DFT results

At the r2SCAN+rVV10 level, the etch step (*O)3SiH + HCl(g) → (*O)2SiHCl + *OH (HCl breaking the Si-O back bond) on single-silanol-terminated (101) surface of α-cristobalite SiO2 with a hydroxyl density of 4.9 nm⁻² (1.63 nm² cell) (remark: charges from the smooth valence density) shows a sum of the Bader charges of the atoms from the gas phase at the TS of -0.07 e and a Bader charge summed over all atoms from the incoming gas in the adsorbed-product configuration of -0.09 e.